Simulation summary

- HfPdAgSn intermetallic [F-43m, #216], on the lattice of HfPdAgAl: r²SCAN N(E) within ~0.2 eV of E_F 0.305 states/eV per atom, mean Fermi velocity ⟨v_F⟩ 7.579 10⁵ m/s
- Ta2W2O11 [R-3m]: HSE06+D3 theoretical direct gap E_g,dir 4.293 eV